DFT results

compound, case, theory, first reactant's reacting Ir–O bond length [Å], Mayer bond index for the Ir-O bond that reacts in the first reactant, atomic charge of Ir in the first reactant from Hirshfeld population analysis [e], length of the reacting H–N bond in the second reactant [Å], Mayer bond order (MBO) of the reactive H–N bond in the second reactant
gas-phase protolysis Ir(acac)(cod) + HN(CH3)2 → Ir(N(CH3)2)(cod) + Hacac, "Hacac: acetylacetone (enol), acac: acetylacetonate, cod: 1,5-cyclooctadiene", ωB97X-D3(BJ), 2.06, 0.87, 0.20, 1.01, 0.98